First-principles data

RPBE//rev-vdW-DF2 run on CHCH₂CH₂C adsorbed on the Ir(111) surface (remark: the same calculation in rev-vdW-DF2 missed its lab check) finished: formation energy (against CH4(g) and H2(g)) = 4.25 eV
PBEsol (partly with r2SCAN force constants) + T-matrix and Boltzmann transport run on α-Ga₂O₃ (R3̄c), As-on-Ga substitution (AsGa), defect charge +2, conc. 1E20 cm-3, temp. 300 K, relaxation-time approx., w/o free-carrier scattering (remark: the same calculation in r2SCAN missed its lab check on dopants that give free carriers; the defect's scattering is probably a little low) finished: phonon frequency (below which 50% of the heat is carried) = 2.4 THz, phonon mean free path (below which 50% of the heat is carried) = 65 nm
ωB97M-V//ωB97X-D3(BJ) run on gas-phase DEA channel SnH₃(NCO) + e⁻ → SnH₃⁻ + NCO (remark: not checked against measurements) finished: thermochemical threshold energy at 0 K = 2.01 eV
HSE06 (partly with r2SCAN force constants) + T-matrix and Boltzmann transport run on MgO (Fm-3m), P on O's site, charge -1, no free-carrier scattering (remark: the same calculation in r2SCAN missed its lab check on dopants that give free carriers; the defect's scattering is probably a little low) finished: threshold defect concentration (lowering the lattice thermal conductivity at 300 K by 10%) = 2.1e+19 cm⁻³, threshold defect concentration (lowering the lattice thermal conductivity at 300 K by 50%) = 3.9e+20 cm⁻³